Calculated properties

Cl-covered monoclinic HfO2(-111) with 2.3 terminal (on-top) and 6.9 bridging Cl per nm², one impact of a neutral 50 eV Ar atom, incident along the normal, on a line that passes 0.48 Å from Cl 1.1 Å above the top and 1.72 Å from Hf 0.6 Å below the top, slab at 0 K, depths below the host's highest atom, negative above it
functional: r2SCAN molecular dynamics
remark: one trajectory, not a mean
change in potential energy ΔU at t = 39.7 fs: 12.99 eV
change in potential energy ΔU at t = 92.7 fs: 31.46 eV
change in potential energy ΔU at t = 131.1 fs: 28.52 eV
change in potential energy ΔU at t = 165.2 fs: 23.80 eV
change in potential energy ΔU at t = 201.2 fs: 24.20 eV
change in potential energy ΔU at t = 241.3 fs: 21.62 eV